First-principles data

| Formula | Case | Method | Remark | Relaxation energy (charge 0, from the geometry of charge +1) [eV] |
|---|---|---|---|---|
| hexagonal GaN | As-for-Ga substitution, N↑ − N↓ equivalent to 1 μB at q = +1 and 0 μB at q = 0 | r2SCAN | one charge is never the lowest (negative U); from an extrapolated curve; such values missed their lab check | 0.82 |